DFT results

formula, space group, system, method, remark, result
MgPbHfTiO6, F-43m, -, MACE-MPA-0+D3(BJ) (machine-learned potential), -, average volume per atom 12.7 Å³ per atom
In2O3 (indium oxide), R-3c, on the lattice of Ti2O3, DFT (LDA), -, mean nearest-neighbour distance 1.949 Å; average nearest-neighbor distance at the 6-coordinate In site 2.018 Å
RuCoCu2, Fm-3m, -, SevenNet-l3i5 (machine-learned potential), -, average volume per atom 12.6 Å³ per atom
rutile magnesium fluoride, P4_2/mnm, -1.5% biaxial strain in the (001) plane, DFT-PBE, -, lattice strain Δd/d_0 of the (001) planes 0.973 %
KBiTi2O6, P4/mmm, -, mBJ, doubtful, orientationally averaged effective hole mass (harmonic average) 1.721 m0
AlBSb2, -, sheet, rSCAN, -, electron affinity 4.08 eV
In2Ga2AlP5, R3m, at 0.5 GPa, DFT-PBE, -, average volume per atom 22.9 Å³ per atom
Ga4TeSeS2, P3m1, "+2% uniaxial strain along [1-100], other dimensions held", PBE+D3(BJ), -, mean nearest-neighbour distance 2.455 Å; min. Se–1NN distance 2.490 Å; longest center-to-vertex distance in the Se coordination polyhedron 2.501 Å